Computed values

crystal; case; method; remark; d(O–Si) [Å]; distance from surface O to the bonded Si atom of the adsorbate [Å]
amorphous SiO2 with 4.1 OH groups/nm²; "surface O atom (bonded to Si, and to Si of the adsorbate; 0.5 Å below the adsorbate-free surface's top heavy atom) beside the adsorbed product of the step O-H* + Si(nPr)(OMe)3 → O-Si(nPr)(OMe)2* + MeOH, 0.69 nm⁻² coverage"; r²SCAN+rVV10; "one small patch, and a learned potential made the glass; the surface is metastable, as it has a lower form; the product may have lower forms"; 1.61; 1.62